First-principles data

GGA-PBEsol run on iridium (Ir) in Fm-3m, random distribution of Rh on the Ir sublattice, 25.0 per 100 lattice sites finished: typical nearest-neighbor distance d(Rh–Rh) = 2.70 Å, typical interatomic distance from rhodium to the closest iridium atom = 2.69 Å, typical nearest-neighbor distance d(Ir–Ir) = 2.69 Å
GGA-PBEsol run on copper (Cu) in Fm-3m, random distribution of Rh on the Cu sublattice, 2.9 per 100 lattice sites finished: typical nearest-neighbor distance d(Rh–Rh) = 3.95 Å, typical interatomic distance from rhodium to the closest copper atom = 2.54 Å, typical nearest-neighbor distance d(Cu–Cu) = 2.51 Å